DFT results

PBEsol predicts that AlB6N4As3 (space group Cm) has a mean first-shell distance at the As site of 2.082 Å. r2SCAN predicts that K$_2$As$_4$S$_7$ (space group C2/c, no. 15) has a mean first-shell distance at the As site of 2.380 Å. r²SCAN+rVV10 predicts that GaB$_2$As$_2$P (space group Amm2, no. 38) (remark: doubtful: a label or description may not fit the structure that was computed) has a mean first-shell distance at the As site of 1.962 Å. PBE gives Al3B5N4As4 (space group Cm) a mean first-shell distance at the As site of 2.504 Å. PBEsol gives Ag$_2$As$_2$S$_3$Te$_3$ (space group Cm, no. 8) a mean first-shell distance at the As site of 2.192 Å. PBEsol gives PbHgAuAs$_2$ (space group Cm, no. 8) a mean first-shell distance at the As site of 2.537 Å. PBEsol gives Y2GaAlAs4 (space group Cm) a mean first-shell distance at the As site of 2.617 Å. rev-vdW-DF2 gives AlGaBAs$_3$ (space group Cm, no. 8) a mean first-shell distance at the As site of 2.303 Å.